Simulation summary

compound, symmetry, case, theory, result
cubic ScPtAgZn, #216, -, GGA-PBEsol, bulk modulus 135 GPa
monoclinic In2Ga6Se7S, #8, "two-dimensional structure, 2-layer slab", HSE06+D3, cleavage energy 0.19 J/m2
monoclinic KNa2PO3S, #8, "neutral S vacancy, 32-atom host supercell, chemical potentials taken from the elemental phases", MACE-MPA-0 (machine-learned potential), formation energy 2.81 eV
CoPdSb2, P-3m1, "(10-10) surface, 13.7 Å film", GGA-PBEsol, surface energy 1.02 J/m2
monoclinic Tl4ZrTe4, #12, -, HSE06, calculated band gap 0.89 eV
LuTaO4, C2/m, "(001) surface, 13.4 Å film", GGA-PBEsol, electron affinity 4.07 eV
Au2Cu3Al2, -, "(001) surface slab, thickness ≈ 13 Å, indices referred to the ordered cell", HSE06, work function 4.25 eV
Rh2AgSi, P4/mmm, "(110) surface, 8.1 Å film", r²SCAN, work function 4.81 eV